Calculated properties

[r²SCAN] Ti3Se (Cmcm): bulk modulus = 136 GPa
[r²SCAN] cubic FeCo4Al3 (321) surface (Im-3m, no. 229): surface energy γ = 2.6 J m⁻²
[HSE06] trigonal Zn2TaN3 (P31m, no. 157): cell volume per atom = 13 Å3/atom
[r²SCAN] tetragonal WBe12 (001) surface (I4/mmm, no. 139): surface energy γ = 2.6 J m⁻²
[r²SCAN] tetragonal LaFe2Ge2 (I4/mmm, no. 139): formation energy = -0.4 eV atom⁻¹
[r²SCAN] MgAlH5 (C2221): depth of the in-gap state of the self-trapped hole = 2.90 eV, hole self-trapping energy = 0.411 eV
[HSE06] Ca2ZnO3 (Cmc21): calculated smallest valence-to-conduction band separation at the same k-point = 4.20 eV
[r2SCAN+rVV10] tetragonal ZnBeSi2N4 (I-4, no. 82): total magnetic moment per atom = 0.0 μ_B/atom
[r²SCAN] cubic SrPtSi (520) surface (P2_13, no. 198): surface energy γ = 1.2 J m⁻²
[the study of a defect in DD-RSH-CAM (with r2SCAN+rVV10's lattice and size correction)] monoclinic thallium(I) tellurite (P2_1/c, no. 14), Cl_i center: donor ionisation energy EC − ED calculated with DD-RSH-CAM = 1.93 eV, DD-RSH-CAM acceptor ionisation energy of the defect, measured from the valence band edge = 1.71 eV, deepest defect level from the nearest band edge (DD-RSH-CAM) = 1.71 eV
[the study of a defect (r2SCAN, against HSE06's band edges)] monoclinic Be2Sn2AsP3 (C2, no. 5), S_i center: defect formation energy at mid-gap under the most favorable growth conditions = 3.58 eV, interstitial formation energy at mid-gap (elemental reference) = 1.84 eV
[r²SCAN] In2Ga3P3S3 (Pmm2): calculated band gap = 1.6 eV
[r²SCAN] orthorhombic Fe3Pt13 (001) surface (Amm2, no. 38): surface energy γ = 1.7 J m⁻²
[r²SCAN] HoOs2 (P63/mmc), (10-13) surface: surface energy γ = 2.3 J m⁻²
[r²SCAN] monoclinic Ca4Ni2CuC5 (001) surface (C2/m, no. 12), no spin: surface energy γ = 0.9 J m⁻²
[DD-RSH-CAM with spin-orbit coupling] trigonal Cd5Te4Se (P3m1, no. 156): offset of the lowest direct gap above the band gap calculated with DD-RSH-CAM = 0.00 eV